Crystal	System	Functional	Smallest Cl–Hf–O bond angle [degrees]	Maximum bond angle θ(Cl-Hf-O) [degrees]	∠O–Hf–O [degrees]
gaseous HfCl3(OAc)	name: (acetato)trichlorohafnium	ωB97X-D3(BJ)	90	149	60